DFT results

We ran HSE06 hybrid DFT on antisite gallium on the nitrogen sublattice (Ga_{N}) in GaN (charge 0, spin 1, about C3v symmetry, nucleus: Ga with 4 N at 1.95 to 1.96 Å, 3.73 Å from the atom with the most spin, mean of 3 alike) and found that its e²qQ/h for ⁶⁹Ga is 3.61 MHz, its quadrupolar asymmetry parameter η_Q is 0.83, its N↑ − N↓ in the atom's Voronoi cell is 0.000 electrons, its s contribution to the site's PAW-sphere spin magnetisation is -0.001 electrons and its p-projected spin magnetization within the atom's PAW sphere is -0.002 electrons.